r²SCAN on HSE06 geometries predicts that a vacancy of Si next to a vacancy of Si in diamond cubic Si [Fd-3m] (charge +1, spin 1/2, about C2h symmetry, nucleus: Si with 4 Si at 2.34 to 2.38 Å, 3.86 Å from the atom with the most spin, mean of 4 alike) (remark: the ground state is unsure; not the lowest state that a search found) has a N↑ − N↓ in the atom's Voronoi cell of 0.016 electrons.

DFT-HSE06 predicts that the carbon-hydrogen pair (C_Si–H_i) in 4H-SiC (4H polytype, charge 0, spin 1/2, on the hexagonal site of Si, about Cs symmetry, nucleus: Si with 4 C at 1.88 to 1.90 Å, 2.62 Å from the atom with the most spin, mean of 2 alike) has a N↑ − N↓ in the atom's Voronoi cell of 0.035 electrons, a s-projected spin magnetization within the atom's PAW sphere of 0.006 electrons, a local p-channel spin population (PAW-sphere projection) of 0.007 electrons and an atomic d spin population ρd (PAW sphere) of 0.007 electrons.